crystal, space group, case, functional, remark, result
"Sn-doped Y2O3 (isolated dopant, Δμ(O) = −3 eV)", -, -, "VASP (HSE06 single points, Freysoldt)", -, depth of the first electron 1.35 eV; relaxation energy of the first electron 1.42 eV; optical depth of the first electron 2.77 eV; binding energy 0.000 eV
rhombohedral HgBaO2, #166, -, r2SCAN meta-GGA, -, density 6.45 g/cm³; energy above competing phases -171 meV/atom; cohesive energy 3.82 eV/atom
NdIrSi, I41md, -, r2SCAN meta-GGA, -, energy of formation -1.03 eV/atom
"GaAs doped to 10^18.1 cm⁻³ with magnesium, grown at 800 °C in 10^−4 bar of hydrogen with the anion chemical potential a fraction 0.4 of the way from the anion-poor to the anion-rich limit, and subsequently annealed at 600 °C", -, -, our DFT code (r2SCAN), an upper limit, log10 of the compensating charge per cm³ 12
cubic Sc2CaO4, #227, -, r2SCAN meta-GGA, -, net moment 0.00 μB/atom
rhombohedral RhGaO3, #148, "ion: Cu, by: interstitial, directions: 1", "r2SCAN (on a learned potential's structures, which DFT didn't relax again where its forces were small, with any size correction from that potential's own relaxations)", -, migration barrier for interstitial Cu 1.76 eV
cubic Ta2Tl2O7, #227, -, r2SCAN meta-GGA, -, density 9.78 g/cm³; energy above competing phases 48 meV/atom; cohesive energy 5.90 eV/atom; states at Fermi level 0.04 per eV per atom
SmPt2Si2, I4/mmm, -, r2SCAN meta-GGA, -, density 11.34 g/cm³; energy above competing phases 81 meV/atom; states at Fermi level 0.52 per eV per atom